With rev-vdW-DF2, we obtain for an ordered monolayer of the alkyne C8H6 (R-C≡CH → RCC* + ½ H2, R = phenyl) on bare Al(111) (remark: this kind of calculation missed its lab check) a SAM packing density with the lowest energy per adsorbate (3.63 vs 4.15 vs 4.84) of 4.15 molecules/nm².

Calculations on an ordered monolayer of the phosphonic acid C11H25O4P (R-PO(OH)2 → RPO3H* + H*, R = 11-hydroxyundecyl, H* on a surface anion) on unmodified ZrO₂(1̄11) in the monoclinic phase with rev-vdW-DF2 (remark: this kind of calculation missed its lab check; at one density or more, a proton has passed between the heads, so the equation gives their average form; at one density or more, protons moved, so the layer isn't quite the equation's product) yield a packing density with the lower energy per molecule (2.25 vs. 4.51) of 2.25 molecules/nm².